DFT results

[r2SCAN with HSE06 band edges + a polaron self-interaction correction] o-hafnium oxide [Pca21, orthorhombic], substitutional gadolinium on the hafnium site (remark: a charge may not be stable; this method missed its lab check on levels): zero phonon line (electron capture at charge 0) = 5.29 eV, relaxation energy (electron capture at charge 0) = 1.19 eV, mean phonon energy (electron capture at charge 0) = 52 meV, lower bound on the Huang Rhys factor (electron capture at charge 0) = 22.8, classical barrier to nonradiative capture (electron capture at charge 0) = 3.53 eV, emission width at 300 K (electron capture at charge 0) = 0.67 eV
[r2SCAN with HSE06 band edges] zincblende aluminum arsenide, substitutional tantalum on the aluminum site: zero phonon line (hole capture at charge 0) = 1.07 eV, relaxation energy (hole capture at charge 0) = 0.16 eV, mean phonon energy (hole capture at charge 0) = 37 meV, lower bound on the Huang Rhys factor (hole capture at charge 0) = 4.2, classical barrier to nonradiative capture (hole capture at charge 0) = 1.31 eV, emission width at 300 K (hole capture at charge 0) = 0.23 eV